tetragonal InAl₄PSb₄ in I4̄ by PBEsol (remark: without LO-TO splitting) → top zone-centre optical mode 386 cm⁻¹
diamond cubic silicon, point defect Ru_Si, 1-in-54 replacement by PET-OMat-S (machine-learned potential) → energy of substitution 1.57 eV
CuHgSI in Pna21, (100) surface, 10.6 Å film by LDA (remark: doubtful: it includes the strain energy of another functional's geometry) → γ_surf 0.26 J/m2
hexagonal Ti₄GaAlN₂ in P6̄m2, (112̄0) facet, t_film = 5.9 Å by PBEsol → N(E) within ~0.2 eV of EF 0.683 states/eV per atom